1. SiO<sub>2</sub>(10-10) α-quartz surface bearing 7.6 vicinal silanols/nm², reaction O-H* + InMe3 → O-InMe2* + CH4 (first ligand exchange), lateral cell area of 1.31 nm²: transition-state theory on ωB97M-V//r²SCAN+rVV10 with a CCSD(T) cluster correction (remark: r2SCAN+rVV10 missed its lab check on barriers) log10 of the reaction rate per free site in s⁻¹ from the gas at 1 Torr and 100 °C 2.3, log10 of the reaction rate per free site in s⁻¹ from the gas at 1 Torr and 200 °C 1.7, log10 of the reaction rate per free site in s⁻¹ from the gas at 1 Torr and 300 °C 1.3, log10 of the reaction rate per free site in s⁻¹ from the gas at 1 Torr and 400 °C 1.1, common logarithm of the rate constant in s⁻¹ for the adsorbed reactant to cross the barrier at 100 °C 5.3, common logarithm of the rate constant in s⁻¹ for the adsorbed reactant to cross the barrier at 200 °C 6.8
2. clean Ge(111)-(2×2) adatom reconstruction, reaction H2S(g) → SH* + H* (dissociative adsorption; SH goes to the Ge adatom and H to the Ge rest atom) at an adatom and the nearest rest atom (bare Ge and bare Ge), lateral cell area of 1.66 nm²: transition-state theory on rev-vdW-DF2//r²SCAN+rVV10 (remark: r2SCAN+rVV10 missed its lab check on barriers) log10 of the reaction rate per free site in s⁻¹ from the gas at 1 Torr and 300 °C 2.4, log10 of the reaction rate per free site in s⁻¹ from the gas at 1 Torr and 400 °C 2.4, log10 of the reaction rate per free site in s⁻¹ from the gas at 1 Torr and 500 °C 2.4, common logarithm of the rate constant in s⁻¹ for the adsorbed reactant to cross the barrier at 300 °C 9.1, common logarithm of the rate constant in s⁻¹ for the adsorbed reactant to cross the barrier at 400 °C 9.3, common logarithm of the rate constant in s⁻¹ for the adsorbed reactant to cross the barrier at 500 °C 9.4